First-principles data

Compound & Symmetry & System & Method & Result \\
\hline
ruthenium & #194 & Sn randomly substituted for Ru, 12.0 defects per 100 lattice sites & DFT-PBEsol & minimum interatomic distance r$_{min}$ for Sn-Sn pairs 2.78 Å; d$_{min}$(Sn–Ru) 2.59 Å; minimum interatomic distance r$_{min}$ for Ru-Ru pairs 2.50 Å \\
tungsten & #229 & Sn randomly substituted for W, 6.0 defects per 100 lattice sites & DFT-PBEsol & minimum interatomic distance r$_{min}$ for Sn-Sn pairs 2.86 Å; d$_{min}$(Sn–W) 2.71 Å; minimum interatomic distance r$_{min}$ for W-W pairs 2.60 Å \\